Simulation summary

the interface of GaAs<sub>1−x</sub>Sb<sub>x</sub> (x = 0.0625) with AlAs<sub>1−x</sub>Sb<sub>x</sub> (x = 0.3125) on a (001) AlAs<sub>0.6875</sub>Sb<sub>0.3125</sub> substrate was studied in HSE06+SOC, where its conduction band offset of AlAs<sub>0.6875</sub>Sb<sub>0.3125</sub> with respect to GaAs<sub>0.9375</sub>Sb<sub>0.0625</sub> equals 0.512 eV, its valence band offset of GaAs<sub>0.9375</sub>Sb<sub>0.0625</sub> with respect to AlAs<sub>0.6875</sub>Sb<sub>0.3125</sub> equals 0.322 eV, its calculated band gap E<sub>g</sub> of GaAs<sub>0.9375</sub>Sb<sub>0.0625</sub> equals 0.765 eV and its calculated band gap E<sub>g</sub> of AlAs<sub>0.6875</sub>Sb<sub>0.3125</sub> equals 1.599 eV.